Computed values

## an O vacancy near the interface of Al2O3 on GaN(0001), 2.7 Å into the amorphous Al2O3 from interface 1, the Ga face, (0001), of GaN against Al2O3, at a site bonded to 3 Al
TASK results
remark: one site in one model; shallow levels aren't counted; includes a wider rearrangement of the stack; a lower structure may be missing
sole stable charge state within the GaN band gap: 2 e

## a Ga dangling bond (backed by three N) with added F near the interface of SiO2 on the polar faces of GaN, 0.7 Å into the GaN from interface 1, the Ga face, (0001), of GaN against SiO2
HISS results
remark: one site in one model; shallow levels aren't counted; a lower structure may be missing
sole stable charge state within the GaN band gap: 0.00 e